First-principles data

crystal	case	functional	remark	E_des(etch product) [eV]
CuI (110)	reaction Cu(py)* + I* → Cu vacancy + CuI(py)(g) (py = pyridine) at a top Cu atom (originally bonded to 3 I), in-plane supercell area: 1.52 nm2	r²SCAN+rVV10	not checked against measurements; includes a rearrangement of the surface; the vacancy's form may be peculiar to r2SCAN+rVV10	2.67
MnCl2 (10-14)	reaction Mn(hfac)2* → Mn vacancy + Mn(hfac)2(g) at a top Mn atom (originally bonded to 5 Cl), in-plane supercell area: 1.58 nm2	HSE06-D3(BJ)//r²SCAN+rVV10	not checked against measurements	2.01
surface-fluorinated β-Ga2O3(010), 11.6 F nm⁻²	reaction GaI3* → Ga vacancy + GaI3(g) at a top Ga atom (originally bonded to 3 F and 2 O), in-plane supercell area: 1.37 nm2	r²SCAN+rVV10	not checked against measurements; a state may be metastable; the surface is metastable, as it has a lower form	3.58
Cu(111) with an adatom	reaction CuCl2(N2H4)* → CuCl2(N2H4)(g) at the added Cu atom (originally bonded to 3 Cu), 1.37 nm² cell	rev-vdW-DF2//r²SCAN+rVV10	not checked against measurements	2.81
hexacoordinate site on the (01-12) face of GaF3	reaction Ga(acac)* + 2 F* → Ga vacancy + GaF2(acac)(g) at a top Ga atom (originally bonded to 6 F), in-plane supercell area: 2.01 nm2	HSE06-D3(BJ)//r²SCAN+rVV10	not checked against measurements	4.20
amorphous AlOF	reaction AlH* + 2 F* → Al vacancy + AlHF2(g) at a top Al atom (originally bonded to 4 F and 2 O), on a reconstructed surface, cell area 1.39 nm²	r²SCAN+rVV10	not checked against measurements; one site of one small amorphous model	5.20
bare wz-ZnO(10-10)	reaction Zn(tfac)2* + 2 H* (on O) → Zn vacancy holding 2 H + Zn(tfac)2(g) (tfac = trifluoroacetylacetonate) at a top Zn atom (originally bonded to 3 O), in-plane supercell area: 1.34 nm2	r²SCAN+rVV10	not checked against measurements; a state may be metastable; crowded by its periodic images	3.27
α-AlF3(01-12) at its fivefold site	reaction AlCl2* + F* → Al vacancy + AlFCl2(g) at a top Al atom (originally bonded to 5 F), 1.92 nm² cell	HSE06-D3(BJ)//r²SCAN+rVV10	not checked against measurements; a state may be metastable	4.20